With r²SCAN+rVV10, we obtain for one HF molecule in a-BN with sp² hybridization (static, min.-energy site, 1 cell, d(center–nearest atom) = 2.72 Å in pristine glass, min. contact d(H···N) = 1.74 Å) (remark: the glass is a bond-switching model; for the intact gas, which may also react with the glass) a harmonic wavenumber ν̃ of the highest-frequency guest mode in a rigid glass matrix of 3080 1/cm, an ω_harm of the guest (2nd highest mode, fixed host) of 890 1/cm, a harmonic vibrational frequency of the guest's 3rd highest mode with the glass atoms frozen of 820 1/cm, a 4th highest harmonic normal-mode frequency of the gas species with the glass network fixed of 180 1/cm, a 5th highest harmonic normal-mode frequency of the gas species with the glass network fixed of 110 1/cm and a 6th highest harmonic normal-mode frequency of the gas species with the glass network fixed of 60 1/cm. Calculations on N substituting for Ru in an off-center position in Ru (P6₃/mmc) with r2SCAN yield a relaxation volume in a 216-site supercell of -0.2 Å³, a minimum interatomic distance between the defect atom and Ru of 1.93 angstrom, an off-centre displacement of the N defect atom from its site of 1.04 angstrom and a QTAIM charge of the N defect atom of -0.93 e. With RPBE, we obtain for Zn(Al) in NiAl (Pm-3m) (remark: not checked against measurements) an E_f − E_f,min for Zn sites, Ni-rich limit bounded by zero native defect formation energy of 0.00 eV, an E_f − E_f,min for Zn sites, Al-rich limit bounded by zero native defect formation energy of 0.17 eV and a formation energy relative to the most stable Zn site, at the midpoint of the chemical potential range of 0.00 eV. Calculations on a Zn atom (bonded to 4 O at 1.93 to 2.06 Å) in non-crystalline In-Zn oxide of metal composition In:Zn = 1:5 (sample 1, generated by quenching, no defect introduced) with LAK on r²SCAN geometries (remark: such values missed their lab check; a learned potential made the glass) yield a ⁶⁷Zn C_Q of 8.2 MHz. With scalar-relativistic LDA, we obtain for an isolated pair of neutral Sr and W atoms (lowest electronic state found, relative to the separate atoms) (remark: not checked against measurements) an interatomic potential at 0.35 Å of 9498.1 eV, an interatomic potential at 0.4 Å of 6514.3 eV, an interatomic potential at 0.45 Å of 4588.9 eV, an interatomic potential at 0.5 Å of 3260.6 eV, an interatomic potential at 0.6 Å of 1706.4 eV and an interatomic potential at 0.7 Å of 967.4 eV. With r²SCAN+rVV10, we obtain for Pca2₁ HfO₂ with 6.25% Pb on cation sites, compensated by vacancies on 3.12% of O sites (zero stress, single Hf₃₀Pb₂O₆₂ SQS cell, homogeneous polarization switching with polar and spacer layers interchanged) (remark: not checked against measurements) an activation barrier for ferroelectric switching of 84.8 meV per formula unit, an end-point energy difference of the switching path (final minus initial) at fixed dopant arrangement of 58.4 meV per formula unit and a switched charge density along c divided by two (P_s) of 47.6 μC cm⁻². Calculations on a Ga atom (bonded to 4 O; 1.94 Å from the defect) at an O vacancy (charge +2; the missing O was bonded to 1 In, 1 Ga and 2 Zn; nearest metals Ga at 1.9 Å, In at 2.4 Å, Zn at 2.4 Å, Zn at 2.9 Å and Zn at 3.0 Å) in amorphous multicomponent oxide with In, Ga and Zn cations in a mole ratio of 3:1:2 with r2SCAN (remark: not checked against measurements; a learned potential made the glass; includes a lasting rearrangement of the glass; without the cell's charged background, about 0.2 eV higher per unit of positive charge; with the core hole its sign may differ) yield an initial-state ΔBE(Ga 1s) vs. the Ga mean in the defect-free film of 0.29 eV and a Ga 1s BE shift (initial state only, same atom, defective minus pristine) of 0.24 eV. Calculations on the gas-phase dissociation Zr(SH) → Zr + SH with CCSD(T)//ωB97X-D3(BJ) (remark: not checked against measurements; a ground state's spin is unsure; an atom's spin-orbit lowering may be too small; the neutral has a lower form) yield a bond dissociation energy at 0 K of 3.31 eV.